Computed values

NbWS3Se in P3m1, neutral missing Nb atom (VNb), 24-site supercell by rev-vdW-DF2 => near-Fermi-level density of states (DOS, window half-width ≈ 0.4 eV) 0.325 states/eV per atom
Cs2PtCl3I3 in R3m by SevenNet-l3i5 (machine-learned potential) (remark: without LO-TO splitting) => highest-frequency Γ mode without LO–TO splitting 280 cm⁻¹